Crystal	Space group	Theory	Remark	Result
CaAg5	P6/mmm	r²SCAN	metallic, and in good metals electrons carry most of the heat	Wiedemann–Franz electronic thermal conductivity at room temperature 110 W/mK; Pugh's ductility index (B/G) 2.67; P-wave velocity VP 3.85 km/s; transverse elastic wave velocity vt 1.93 km/s; average sound velocity 2.16 km/s; Debye temperature (ΘD) 234 K; κ_min 0.57 W/mK
Sc3SbO7	Cmcm	r²SCAN	-	per-atom electron population of the occupied Sc(3d) states 1.1; VBM-referenced center of mass of the occupied Sc 3d partial DOS -2.63 eV; per-atom electron population of the occupied Sb(5s) states 0.6; VBM-referenced center of mass of the occupied Sb 5s partial DOS -8.25 eV; per-atom electron population of the occupied Sb(5p) states 1.0; VBM-referenced center of mass of the occupied Sb 5p partial DOS -5.10 eV